First-principles data

Formula, Space group, Case, Method, Calculated electronic band gap [eV]
MgHfPd2, Cmmm, -, PBEsol, 0.0
TiNbAlN(112̄0) surface, "P6̄m2, no. 187", 7.5-Å-thick slab, GAM, 0.0
Sc₃Ru₂Al(101) surface, "P4/mmm, no. 123", 12.3-Å-thick slab, r2SCAN, 0.0
Ca₃CdO₂S₂, "Pmm2, no. 25", -, HSE06, 2.5